{"compound": "adsorbed CH3CH2O on Ru(0001) with preadsorbed CH2CHCHCH2 at 2.0 per nm²", "system": "1.02 nm² of surface per periodic cell", "method": "rev-vdW-DF2", "remark": "this method missed its lab check on clean surfaces", "reaction energy to form it from the gases CH4, H2O and H2 [eV]": 0.88, "shift in adsorption energy vs. the clean surface (positive if weaker) [eV]": 0.18}
{"compound": "CHOH adsorbed on Ir(211) precovered with 12.8 F per nm²", "system": "1.09 nm² cell", "method": "r2SCAN+rVV10//rev-vdW-DF2", "remark": "the same calculation in rev-vdW-DF2 missed its lab check on clean surfaces", "reaction energy to form it from the gases CH4, H2O and H2 [eV]": 0.78, "shift in adsorption energy vs. the clean surface (positive if weaker) [eV]": 0.31}
{"compound": "Ru(CH3CH(CH2)CH3)F4 on Al/Ru-terminated RuAl(110)", "method": "rev-vdW-DF2", "remark": "this method missed its lab check; some starts fell apart, so it may be short-lived", "formation energy w.r.t. Ru(s) + CH4(g) + HF(g) + H2(g) [eV]": 1.19}
{"compound": "CHOH_ad on the rhodium (111) facet already bearing Cp ligands at a surface density of 1.3 nm⁻²", "system": "1.57 nm² of surface per periodic cell", "method": "optB88-vdW//rev-vdW-DF2", "remark": "the same calculation in rev-vdW-DF2 missed its lab check on clean surfaces", "reaction energy to form it from the gases CH4, H2O and H2 [eV]": 1.19}